Simulation summary

1. CdGaSbTe in R3m: PET-OMAD-S (machine-learned potential) Hill shear modulus 20.84 GPa, modulus of elasticity (Hill average) 53.52 GPa, c11 71.16 GPa, c12 24.26 GPa, c13 24.86 GPa, c33 82.84 GPa
2. cubic HfMnIrRh in #216: MACE-MPA-0 (machine-learned potential) Hill shear modulus 49.52 GPa, modulus of elasticity (Hill average) 137.6 GPa, c11 226.9 GPa, c12 197.2 GPa, c44 104.2 GPa, ν (Hill average) 0.389
3. monoclinic Cs5H4Br in #12: PET-OMat-S (machine-learned potential) Hill shear modulus 6.26 GPa, modulus of elasticity (Hill average) 15.25 GPa, ν (Hill average) 0.218, longitudinal wave speed cL in a polycrystal 2.285 km/s, transverse acoustic velocity vT in polycrystalline form 1.372 km/s, Debye temperature derived from elastic moduli 135.1 K
4. orthorhombic MnNi5Zn6 in #71: PET-OMat-S (machine-learned potential) Hill shear modulus 54.44 GPa, modulus of elasticity (Hill average) 143.7 GPa, ν (Hill average) 0.320, longitudinal wave speed cL in a polycrystal 4.973 km/s, transverse acoustic velocity vT in polycrystalline form 2.558 km/s, Debye temperature derived from elastic moduli 369.3 K